Relaxed structures from a DFT study of an O vacancy near the interface of nitrided SiO2 on Si(001)

They can include metastable forms and reference structures, such as a clean host or a free molecule. Learned potentials proposed many of the starting structures, and made any amorphous part.

A periodic cell (H10N18O157Si338, charge -2), relaxed in HSE06:
523
Lattice="12.1738 12.1738 0 -12.1738 12.1738 0 0.1774 0.0424 29.7856" pbc="T T T"
O 0.734 5.748 0.164
O -7.297 9.833 0.186
O 4.875 9.834 0.188
O 0.734 17.926 0.163
Si -1.475 11.734 0.346
Si 10.7 11.73 0.343
O -4.959 14.76 0.335
O 7.216 14.764 0.339
Si -10.562 12.469 0.379
Si 1.612 12.471 0.384
Si 4.019 5.374 0.581
Si -1.406 7.878 0.617
Si -5.806 10.364 0.628
Si 6.368 10.362 0.626
Si -3.414 15.221 0.578
Si 8.764 15.22 0.579
Si 4.02 17.547 0.583
Si -1.408 20.055 0.617
O 1.285 3.392 0.662
Si -3.677 6.987 0.75
Si -8.748 9.272 0.731
Si 3.424 9.273 0.731
Si -6.395 14.087 0.684
Si 5.783 14.087 0.69
O 1.282 15.571 0.669
Si -3.679 19.163 0.748
Si 0.069 6.335 1.584
Si 0.067 18.51 1.583
Si 1.409 2.2 1.775
Si -1.231 9.88 1.817
Si -2.382 13.435 1.754
Si 9.793 13.432 1.753
Si 1.407 14.376 1.779
Si -1.232 22.055 1.821
Si -3.561 4.959 1.911
Si 3.752 7.288 1.894
Si -4.823 8.639 1.915
Si 7.35 8.639 1.917
Si -7.319 15.834 1.925
Si 4.855 15.834 1.928
Si -3.564 17.134 1.908
Si 3.752 19.461 1.894
Si -9.753 10.931 1.968
Si 2.421 10.932 1.97
Si -6.073 12.207 2.018
Si 6.104 12.205 2.019
Si -0.532 1.837 3.122
Si -1.613 5.439 3.11
Si 1.836 6.754 3.143
Si -0.534 14.012 3.125
Si -1.617 17.612 3.109
Si 1.835 18.928 3.141
Si -4.148 12.787 3.232
Si 8.028 12.786 3.233
Si -5.437 16.494 3.218
Si 6.739 16.494 3.22
Si -6.616 7.914 3.255
Si 5.557 7.914 3.257
Si -3.005 9.284 3.254
Si 9.166 9.284 3.256
Si 0.597 10.3 3.254
Si -7.937 11.637 3.311
Si 4.238 11.637 3.311
Si -9.095 15.139 3.27
Si 3.08 15.139 3.273
Si 0.598 22.475 3.254
Si 0.038 0.02 4.543
Si -1.115 3.647 4.54
Si 2.431 4.881 4.501
Si -2.315 7.329 4.457
Si 0.037 12.193 4.544
Si -4.795 14.644 4.549
Si 7.38 14.644 4.549
Si -1.118 15.821 4.54
Si 2.43 17.056 4.501
Si -2.32 19.499 4.456
Si -6.025 6.104 4.616
Si 1.25 8.506 4.6
Si -7.276 9.755 4.578
Si 4.897 9.755 4.58
Si -6.027 18.277 4.616
Si 1.25 20.679 4.598
Si -3.594 11.023 4.671
Si 8.578 11.023 4.674
Si -8.474 13.414 4.703
Si 3.702 13.412 4.704
Si -2.965 3.077 5.903
Si 0.665 4.275 5.928
Si 4.27 5.485 5.896
Si -4.144 6.723 5.878
Si -0.572 7.916 5.933
Si -9.086 9.129 5.937
Si 3.087 9.129 5.94
Si -5.45 10.374 5.949
Si -2.966 15.25 5.905
Si 0.663 16.448 5.927
Si 4.27 17.659 5.894
Si -4.147 18.894 5.882
Si -0.574 20.088 5.928
Si 6.722 10.375 5.952
Si -1.743 11.605 5.972
Si 10.431 11.609 5.971
Si -10.337 12.789 5.967
Si 1.839 12.787 5.967
Si -6.6 14.03 5.961
Si 5.575 14.027 5.963
Si 1.264 2.465 7.305
Si -3.569 4.91 7.268
Si 0.05 6.099 7.29
Si 3.692 7.298 7.288
Si -4.795 8.531 7.265
Si 7.371 8.529 7.266
Si -1.152 9.748 7.3
Si -9.699 10.95 7.294
Si 2.473 10.951 7.299
Si -6.031 12.192 7.313
Si 6.141 12.191 7.32
Si -2.366 13.436 7.295
Si 9.808 13.44 7.295
Si 1.264 14.637 7.3
Si -7.257 15.86 7.287
Si 4.916 15.859 7.286
Si -3.574 17.078 7.273
Si 0.045 18.272 7.287
Si 3.693 19.472 7.287
Si -1.157 21.92 7.292
Si -6.633 7.911 8.625
Si 5.536 7.908 8.63
Si -2.987 9.143 8.649
Si 9.182 9.147 8.642
Si -7.871 11.574 8.646
Si -4.188 12.796 8.642
Si 7.988 12.798 8.643
Si -5.422 16.484 8.633
Si 6.756 16.487 8.622
Si -0.553 1.867 8.666
Si 3.096 3.067 8.657
Si -1.764 5.512 8.656
Si 1.874 6.702 8.662
Si 0.672 10.329 8.671
Si 4.301 11.57 8.653
Si -0.55 14.035 8.663
Si 3.094 15.235 8.655
Si -1.767 17.686 8.657
Si 1.871 18.875 8.656
Si 0.669 22.501 8.658
Si -1.137 3.707 10.013
Si 2.514 4.898 10.037
Si -6.019 6.118 10.024
Si 6.146 6.115 10.031
Si -2.373 7.33 10.032
Si 1.269 8.508 10.048
Si -7.267 9.732 9.991
Si 4.897 9.725 10
Si -3.594 10.966 10.002
Si 8.574 10.964 10.001
Si 0.066 12.181 9.987
Si -8.484 13.398 9.991
Si 3.684 13.397 9.996
Si -4.805 14.634 9.965
Si 7.373 14.645 9.959
Si -1.141 15.871 10.005
Si 2.506 17.068 10.03
Si -2.394 19.506 10.025
Si 1.261 20.682 10.039
Si 0.061 24.349 9.974
Si -2.977 3.091 11.321
Si -5.438 10.344 11.336
Si 6.732 10.335 11.334
Si -1.747 11.558 11.336
Si 10.424 11.561 11.33
Si -6.643 14.025 11.301
Si 5.538 14.023 11.288
Si -2.977 15.263 11.319
Si 0.685 4.292 11.39
Si 4.328 5.536 11.423
Si -4.195 6.714 11.399
Si -0.557 7.916 11.421
Si 3.089 9.113 11.412
Si -10.304 12.766 11.352
Si 1.878 12.758 11.375
Si 0.681 16.453 11.385
Si 4.329 17.708 11.403
Si -4.208 18.899 11.405
Si -0.576 20.1 11.403
Si 3.089 21.297 11.39
Si -6.088 12.181 12.637
Si 6.074 12.179 12.62
Si -2.334 13.426 12.615
Si 9.841 13.426 12.612
Si 1.315 2.431 12.689
Si -3.572 4.87 12.746
Si -4.822 8.549 12.742
Si -9.743 10.937 12.742
Si 1.315 14.607 12.709
Si -7.186 15.837 12.687
Si 4.992 15.841 12.672
Si -3.594 17.039 12.731
Si 0.091 6.097 12.791
Si 7.305 8.543 12.761
Si -1.15 9.773 12.758
Si 2.429 10.928 12.77
Si 0.035 18.263 12.755
Si 3.714 19.526 12.82
Si -1.182 21.943 12.756
Si 3.714 7.348 12.852
Si 7.96 12.821 13.831
Si -4.211 12.84 13.858
Si -0.521 1.815 14.02
Si 4.293 11.536 14.045
Si -7.902 11.559 14.04
Si -0.52 13.973 14.033
Si -9.01 15.229 14.001
Si 3.196 15.215 14.01
Si -1.738 5.417 14.12
Si -2.992 9.176 14.085
Si 9.146 9.174 14.081
Si 6.782 16.411 14.102
Si -5.405 16.461 14.11
Si -1.774 17.595 14.12
Si 1.826 18.905 14.133
Si 1.872 6.719 14.215
Si -6.6 7.972 14.185
Si 5.542 7.979 14.241
Si 0.629 10.304 14.224
Si 0.612 22.524 14.178
Si -3.636 11.121 15.285
Si 8.514 11.118 15.287
Si 7.42 14.515 15.342
Si -4.777 14.556 15.346
Si 2.526 17.01 15.345
Si 2.662 4.841 15.41
Si -2.353 7.296 15.373
Si -8.405 13.42 15.367
Si 3.763 13.384 15.366
Si -2.441 19.458 15.377
Si -1.092 3.57 15.476
Si 6.016 6.01 15.523
Si -7.199 9.877 15.534
Si 0.029 12.204 15.513
Si 12.196 12.226 15.506
Si -1.134 15.732 15.466
Si 6.179 18.216 15.477
Si 4.868 9.847 15.59
Si 1.174 20.693 15.585
Si 1.313 8.525 15.666
Si 5.767 13.422 16.596
Si -6.424 13.49 16.613
Si -2.814 14.575 16.646
Si 9.389 14.579 16.637
Si 0.95 3.875 16.672
Si -4.227 6.976 16.702
Si -5.546 11.242 16.661
Si 6.59 11.173 16.655
Si -2.049 12.174 16.666
Si 10.115 12.171 16.655
Si -10.296 13.096 16.717
Si 1.875 13.074 16.729
Si 0.88 16.026 16.681
Si 4.177 17.996 16.695
Si -4.337 19.109 16.691
Si 4.562 4.651 16.814
Si 3.193 21.065 16.783
Si -0.738 8.092 16.856
Si 3.305 8.642 16.935
H -1.339 9.457 16.913
Si -0.822 20.248 16.855
H -1.383 21.627 16.92
O 7.167 8.448 17.028
O -4.931 8.477 16.997
O 3.713 19.531 17
O 1.394 14.57 17.247
O 1.384 2.391 17.265
O 0.723 17.045 17.944
O 0.728 4.865 17.951
O -9.842 12.143 17.981
O 2.333 12.171 18.015
H -6.574 13.914 18.025
H 5.604 13.994 17.959
O -3.138 15.375 18.089
O 9.038 15.372 18.079
O 4.157 5.5 18.2
N 9.972 11.348 18.214
N -2.193 11.353 18.225
O 4.237 17.344 18.194
N -4.969 10.805 18.324
N 7.197 10.787 18.319
N -9.159 9.485 18.431
O 0.444 10.476 18.39
O 0.425 22.639 18.372
Si -5.125 9.107 18.492
Si 7.034 9.085 18.526
N 3.053 9.506 18.524
Si -10.212 10.796 18.798
Si 1.991 10.799 18.819
Si -3.755 6.687 18.997
O -6.597 8.756 19.026
Si -3.754 18.849 18.97
Si -3.686 11.669 19.067
Si 8.474 11.657 19.054
Si -0.978 7.477 19.202
O 5.614 8.753 19.178
Si -0.956 10.584 19.187
Si -0.984 19.638 19.208
Si -0.975 22.749 19.178
O -3.969 13.268 19.278
O 8.204 13.261 19.268
O -4.04 8.277 19.388
O 8.178 8.27 19.366
Si 0.855 5.236 19.512
O -5.012 5.837 19.539
Si -3.792 14.871 19.483
Si 8.394 14.862 19.476
Si 0.843 17.398 19.511
Si -8.095 8.742 19.592
O -4.994 18.012 19.558
N -2.212 18.372 19.641
Si 3.8 5.697 19.735
N -2.219 6.209 19.654
O 0.422 6.797 19.696
Si 4.092 8.793 19.699
Si 3.818 17.766 19.705
O 0.431 18.965 19.687
O -5.263 15.462 19.872
O 6.921 15.458 19.86
O 3.733 19.367 19.927
N -1.208 9.024 20.033
N -1.203 21.19 20.03
O 2.347 5.031 20.081
O 3.714 7.27 20.114
O 2.347 17.165 20.052
O -0.278 4.358 20.28
O -0.281 16.522 20.28
O -10.193 11.044 20.396
O 1.966 11.088 20.421
O -0.83 11.705 20.376
O 11.344 11.697 20.363
Si -5.637 16.908 20.522
Si 6.554 16.897 20.52
O 4.945 4.943 20.63
O 8.766 11.148 20.574
O -3.41 11.155 20.587
O 4.955 17.09 20.647
Si -1.796 4.804 20.674
Si -1.803 16.974 20.674
N -2.776 3.302 20.772
N -2.779 15.477 20.778
O -8.139 9.608 20.97
O 4.069 9.71 21.052
Si -2.086 11.677 21.393
Si 10.085 11.675 21.382
Si -9.261 10.574 21.626
Si 2.896 10.639 21.655
Si -1.443 9.026 21.763
Si -1.446 21.198 21.759
O -4.866 17.141 21.938
O 7.32 17.148 21.931
O -2.346 13.073 22.068
O 9.825 13.071 22.054
O -1.687 5.33 22.23
O -2.749 8.202 22.239
O -1.677 17.507 22.226
O -2.751 20.376 22.236
O -8.698 11.929 22.304
O 3.421 12.007 22.341
Si -2.861 14.574 22.284
Si 9.313 14.572 22.279
O -1.701 10.504 22.408
O 10.474 10.504 22.398
O -0.147 8.49 22.58
O -0.15 20.662 22.575
O 2.129 9.769 22.774
O 2.146 21.895 22.753
O -4.316 14.399 23.027
O 7.858 14.4 23.022
O -6.339 12.694 23.069
O 5.823 12.711 23.084
O -1.79 2.998 23.317
O -1.791 15.179 23.32
Si -5.131 5.639 23.372
Si -5.138 17.816 23.372
Si -1.191 4.479 23.516
O 5.438 5.556 23.469
O -4.73 7.2 23.53
Si -1.191 16.658 23.518
O 5.445 17.712 23.469
O -4.729 19.375 23.531
O 0.415 4.439 23.623
Si 0.923 9.133 23.607
Si -7.869 12.487 23.555
Si 4.291 12.523 23.576
O 0.416 16.616 23.629
Si 0.924 21.299 23.601
Si -3.432 8.166 23.712
Si -3.435 20.344 23.71
O 2.888 5.263 24.013
Si -5.192 13.404 23.972
Si 6.981 13.412 23.976
O 2.897 17.425 24.015
O -8.336 13.931 24.16
O 3.847 13.971 24.184
O -3.801 9.638 24.317
O 8.371 9.645 24.309
O -4.396 4.772 24.529
O -4.405 16.95 24.533
Si 4.367 5.442 24.635
O 1.402 7.936 24.584
O 0.334 10.278 24.575
O -4.285 12.235 24.573
O 7.892 12.242 24.571
Si 4.375 17.617 24.639
H -2.508 19.721 24.649
O 1.389 20.107 24.588
O 0.353 22.468 24.552
Si 1.566 4.66 24.72
H -2.511 7.536 24.651
O -7.995 11.394 24.744
Si 1.572 16.829 24.724
O 4.169 11.421 24.759
O -1.82 5.022 24.9
O -1.826 17.206 24.896
O -1.915 11.443 25.101
O 10.265 11.44 25.086
Si -3.467 10.988 25.161
Si 8.71 10.992 25.155
O -5.999 14.135 25.215
O 6.189 14.151 25.228
Si -7.554 14.634 25.425
Si 4.637 14.654 25.45
O 4.524 6.787 25.519
O -7.519 16.255 25.466
O 4.668 16.275 25.499
O 4.528 18.977 25.499
O 1.882 3.321 25.559
Si -3.214 4.635 25.632
O 1.886 15.492 25.566
Si -3.219 16.816 25.631
Si -0.533 23.089 25.734
Si -0.541 10.915 25.751
O 1.095 5.678 25.859
O -6.811 9.398 25.921
O 5.345 9.398 25.909
O 1.108 17.849 25.863
Si 0.882 7.249 25.95
Si 0.879 19.417 25.957
O -0.687 7.442 26.236
Si -7.811 10.664 26.155
Si 4.354 10.67 26.157
O -0.69 19.595 26.249
O -3.13 15.33 26.268
O 9.043 15.322 26.269
Si -6.917 7.867 26.477
Si 5.251 7.87 26.477
O -11.855 12.049 26.498
O 0.317 12.051 26.505
O -9.19 10.018 26.724
O 2.975 10.024 26.728
O -3.83 10.774 26.722
O 8.352 10.777 26.716
O -3.481 5.652 26.837
O -5.45 7.361 26.843
O 6.723 7.377 26.841
O -3.486 17.834 26.835
O -0.937 9.875 26.916
N -8.399 14.237 26.9
N 3.785 14.245 26.917
O -0.925 22.038 26.889
Si 2.286 2.942 27.08
Si 2.291 15.116 27.088
O 1.676 7.815 27.224
O 1.674 19.991 27.225
O -2.971 8.186 27.263
Si -1.375 8.397 27.334
O -7.334 11.766 27.258
O 4.839 11.763 27.268
O -2.97 20.366 27.264
Si -1.374 20.57 27.332
Si -4.033 6.999 27.501
O -1.374 13.698 27.497
O 10.796 13.687 27.493
Si -4.036 19.181 27.499
Si -2.784 14.457 27.597
Si 9.389 14.452 27.599
O 1.154 2.012 27.714
Si 2.854 8.755 27.736
O 1.161 14.184 27.721
Si 2.858 20.925 27.735
Si 0.06 0.849 27.767
O 4.271 7.959 27.764
Si 0.06 13.027 27.772
H -4.905 13.529 27.783
H 7.268 13.525 27.806
O 4.272 20.123 27.761
N -3.941 13.233 27.858
N 8.233 13.229 27.868
O 2.325 4.236 28.077
Si -3.733 11.561 28.134
Si 8.443 11.556 28.133
Si -7.97 13.041 28.056
Si 4.208 13.04 28.065
O 2.323 16.412 28.082
O -0.85 8.083 28.814
O -0.85 20.275 28.816
O -2.649 3.317 28.853
O 9.867 11.342 28.902
O -2.311 11.352 28.906
O -2.653 15.494 28.853
O -9.23 12.616 28.984
O 2.947 12.619 28.992
O -6.837 13.67 29.023
O 5.346 13.663 29.03
O -4.214 6.767 29.074
O -4.868 10.868 29.055
O 7.309 10.859 29.051
O -4.217 18.948 29.073
H 5.094 5.619 29.2
O 2.565 9.191 29.249
H 5.094 17.791 29.202
O 2.569 21.365 29.247
N 0.21 0.12 29.352
N 0.209 12.298 29.357
Si 2.079 4.686 29.633
Si 2.079 16.862 29.638
